DFT results

Co2ZrSi2 (I4/mmm), In substituting for Co, 1 in 10 / HSE06 (remark: doubtful: it includes the strain energy of another functional's geometry) / substitution energy 3.38 eV
tetragonal manganese gallate (I-4), neutral vacant Mn site (VMn), 35-atom supercell / HISS / theoretical gap between filled and empty levels 2.677 eV / net spin moment of the cell 18 μB / largest spin moment on one atom 4.284 μB
V2Ir3Al (P4/mmm), Zn substituting for Al, 1 in 4 / PBEsol / substitution energy 1.24 eV
(101)-oriented tetragonal Rb2Hg2SnI4 surface (I4/mmm), 6.3-Å-thick slab / HSE06 / theoretical band gap 1.54 eV
cubic Nb11W5 (Pm-3m), neutral interstitial C (C_i), 32-atom supercell / r2SCAN / largest shift of a host atom 0.347 Å
CaRuO3 (Cmcm) / r2SCAN (remark: doubtful: the cells may be in different spin or electronic states, so their differences needn't come from the stated change) / reflectance at 589 nm 15.87 % / refractive index at 589 nm 2.323 / extinction coefficient at 589 nm 0.041
rhombohedral SnGe3Si10 (R3m) / optB88-vdW / density of states within about 0.4 eV of the Fermi level 0.090 states/eV per atom
Ag2Cu7 (I4/mmm), (110) surface, 7.7 Å film / LDA (remark: doubtful: it includes the strain energy of another functional's geometry) / surface energy 1.67 J/m²
CaCu2Si (P63/mmc), (10-10) surface, 3.5 Å film / WC (remark: doubtful) / density of states within about 0.2 eV of the Fermi level 0.387 states/eV per atom
monoclinic BeHg2ZnSeTe3 (Pm) / PBEsol / mean distance from Hg to its 4 nearest neighbours 2.753 Å / mean distance from Be to its 4 nearest neighbours 2.422 Å
Ni3Cu5 (Cmmm) / WC (remark: doubtful: the average over energy may be far from the value at the Fermi level itself, and can even change the other way) / density of states within about 0.4 eV of the Fermi level 1.109 states/eV per atom
monoclinic Ir8Rh2Co (C2/m) / HISS / density of states within about 0.4 eV of the Fermi level 0.646 states/eV per atom / spin polarisation near the Fermi level 1.12 % / largest spin moment on one atom 2.449 μB
(10-10)-oriented rhombohedral AuBi2Sb surface (R-3m), 5.0-Å-thick slab / PBEsol / surface energy 0.36 J/m²
(101)-oriented tetragonal Zr4CoPt surface (P4/mcc), 6.2-Å-thick slab / HSE03 / density of states within about 0.2 eV of the Fermi level 0.773 states/eV per atom
(11-20)-oriented rhombohedral LuBiO2 surface (R-3m), 5.1-Å-thick slab / HSE06 (remark: doubtful: it includes the strain energy of another functional's geometry) / surface energy 0.99 J/m²
(100)-oriented tetragonal Pd4Ag3Ga surface (I4/mmm), 6.2-Å-thick slab / HSE06 / theoretical band gap 0.00 eV